DFT results

When Lu_Hf in hafnium dioxide (space group Pca2₁) (charge +1, spin 1, about C1 symmetry, nucleus: Hf with 7 O at 2.05 to 2.21 Å, 2.16 Å from the atom with the most spin) is calculated with DFT-HSE06 (remark: a lower, rearranged state exists; the electron may be partly the host's own; the isotropic part lacks core polarization), the principal ¹⁷⁷Hf hyperfine value (smallest in size) is -9.99 MHz, the principal ¹⁷⁷Hf hyperfine value (middle in size) is -10.7 MHz and the principal ¹⁷⁷Hf hyperfine value (largest in size) is -11.4 MHz.